First-principles data

## cluster of 2 Sb atoms on the clean β-Si3N4(0001) surface, most stable of the structures adsorbed flat
r²SCAN+rVV10 results
remark: the surface is metastable, as it has a lower form
closest Sb···Sb contact within the cluster: 2.97 Å
min. distance to a surface nitrogen atom: 2.11 Å
total Bader charge of the cluster: 0.91 e
μ_spin(cluster), Hirshfeld: 0.0 Bohr magnetons
E_adh, frozen free-cluster reference (positive = bound): 5.52 eV